Formula & Symmetry & System & Functional & Remark & Result \\
\hline
L12 InAg$_3$ & - & - & RPBE & not checked against measurements & λ$_{ep}$ 0.408; transport electron-phonon coupling constant λ$_{tr}$ 0.397; Allen-Dynes logarithmic average phonon frequency 7.45 meV \\
Ruddlesden-Popper phase Sr$_5$Ti$_4$O$_{13}$ & - & (001) film at 0% biaxial strain, space group Ccce, the ideal Ruddlesden-Popper cell's axes a ≤ b, single domain at 0 K and fixed strain & r2SCAN+rVV10 with PBEsol's Born charges and ε∞ & this method missed its lab check; functionals disagree on whether it's polar & secant permittivity along the film normal between ±1 MV/cm 48.2; field-induced polarization perpendicular to the film at 1 MV/cm 4.18 μC/cm²; out-of-plane energy storage density at 1 MV/cm 2.09 J/cm³ \\
clean (101) surface of anatase TiO$_2$ with 1.7 O nm⁻² exchanged for Cl at a ratio of 2 Cl per O & - & reaction O(surface) + 2 HCl(g) → 2 Cl(surface) + H2O(g), 1.16 nm² supercell & rev-vdW-DF2//r2SCAN+rVV10 & not checked against measurements & integral reaction energy at this coverage, averaged from zero coverage -0.86 eV; ΔE$_r$ averaged over the coverage interval starting at 0.9 nm⁻² and ending at this coverage -0.87 eV \\
Si(100) (2×1) reconstructed surface with every dimer atom capped by one H & - & reaction Hf(MeCp)2Me2 → Hf(MeCp)2Me* + Me* (opening one of the surface's Si-Si bonds; Hf(MeCp)2Me2 = dimethylbis(methylcyclopentadienyl)hafnium), 1.18 nm² slab cell, gas phase at 10 Pa & transition-state theory on optB88-vdW//r2SCAN+rVV10 & r2SCAN+rVV10 missed its lab check on sticking probabilities; a lower path may exist; a structure isn't fully relaxed; crowded by its periodic images; with estimated vibrations & log10 of the surface reaction rate constant relative to the adsorbed state, k in s⁻¹, T = 250 °C -6.1 \\
Al3Zr & I4/mmm & interstitial H, D023 structure & RPBE + defect scattering theory & not checked against measurements & isotropic average of the dilute-limit defect resistivity per at.% 2.66 μΩ cm per at.% \\
the reaction CH2NHC* → CHNHC* + H* on Ru(10-11) & - & - & optB88-vdW//rev-vdW-DF2 & not checked against measurements & ΔE of reaction with adsorbates at infinite separation -0.16 eV \\
2-atom tantalum nucleus on the clean GaN(10$\bar{1}$0) surface & - & unreacted with the surface & GGA-PBEsol & the same calculation in r2SCAN+rVV10 missed its lab check; rests on an intact structure that is metastable against reacting with the surface & energy of the heaped or upright form less the flat-lying form 3.16 eV \\
SiO$_2$(101) (α-cristobalite, 4.9 F/nm²) & - & etch step (*O)2SiF2 + COF2(g) → (*O)SiF3 + *OCOF (COF2 breaking the Si-O back bond; once the site has reacted with 1 HF), cell area 1.63 nm² & transition-state theory on rev-vdW-DF2//r2SCAN+rVV10 & r2SCAN+rVV10 missed its lab check on barriers & log10 of the reaction rate per free site in s⁻¹ from the gas phase at 1 Torr and 25 °C -25.9; log10 of the reaction rate per free site in s⁻¹ from the gas phase at 1 Torr and 250 °C -14.7; log10 of the reaction rate per free site in s⁻¹ from the gas phase at 1 Torr and 600 °C -8.6; log₁₀ of the surface reaction rate constant k (s⁻¹) from the adsorbed state at 25 °C -18.3; log₁₀ of the surface reaction rate constant k (s⁻¹) from the adsorbed state at 250 °C -6.0 \\
amorphous In-Zn oxide (In:Zn = 1:2) & - & In atom (bonded to 4 O; 3.75 Å from the defect) at interstitial H (charge -1; as H on metal; nearest metals Zn at 1.7 Å, Zn at 1.8 Å, In at 2.1 Å, Zn at 3.1 Å and Zn at 3.7 Å) & r²SCAN & not checked against measurements; a learned potential made the glass; usually not the lowest form at this charge; without the cell's charged background, about 0.2 eV higher per unit of positive charge; with the core hole its sign may differ & initial-state In 1s binding energy relative to the average for indium in the defect-free film 0.03 eV; initial-state indium 1s core-electron binding energy minus that of the same atom without the defect -0.16 eV \\
a free-standing (101) film of 8 cation layers cut from non-polar orthorhombic (Pbcn) ZrO2 & - & indexed on a 5.0 × 5.6 × 5.2 Å cell, with 3 H2O taken up on each face per 41 Å² cell & r2SCAN+rVV10 & not checked against measurements; the Pbcn crystal isn't quite a minimum & mean surface M–(μ_3-O) bond distance 2.11 angstrom; average Bader charge of surface O_3c -1.31 e; average bond length of surface OH bonded to 1 metal atom 2.09 angstrom; mean net Bader charge of OH attached to 1 cation at the surface -0.70 e; mean surface M–(μ_2-OH) distance 2.21 angstrom; Bader group charge averaged over surface OH species with 2-fold cation coordination -0.71 e \\
ZB InP & - & vacancy-hydrogen pair ($\mathrm{V_{P}}$–$\mathrm{H_{i}}$), charge state 0 & r²SCAN & such values missed their lab check, which had only other elements; one k-point can split like atoms by about 0.3 eV & In 3d binding energy shift from the defect-free crystal in the initial-state approximation, for one atom 2.2 Å from the defect centre (lower value of 2 site types at this distance) 0.39 eV; In 3d BE(defective) − BE(pristine), initial state only, single atom, higher-valued of 2 kinds of site at 2.2 Å from the defect centre 0.46 eV; ΔE$_B$(In 3d) relative to the perfect crystal (initial state, mean of 2 atoms 2.7 Å from the defect centre) 0.21 eV; ΔE$_B$(P 2p) relative to the perfect crystal (initial state, mean of 4 atoms 3.8 Å from the defect centre) 0.04 eV; ΔE$_B$(P 2p) relative to the perfect crystal (initial state, mean of 2 atoms 3.9 Å from the defect centre) 0.11 eV; ΔE$_B$(P 2p) relative to the perfect crystal (initial state, mean of 2 atoms 4.0 Å from the defect centre) 0.17 eV \\
gaseous SnF2Cl & - & name: chlorodifluorotin & ωB97M-V//ωB97X-D3(BJ) & not checked against measurements & IP_vert 10.55 eV; adiabatic ionization potential 9.53 eV; vertical electron affinity 3.41 eV; AEA 4.12 eV; anion VDE 4.59 eV \\